Simulation summary

Fe$_2$Zn (I4/mmm) by r2SCAN+rVV10 => formation energy 0.04 eV/atom
NiSb2O4 (P42/mbc) by r2SCAN+U => formation energy -1.45 eV/atom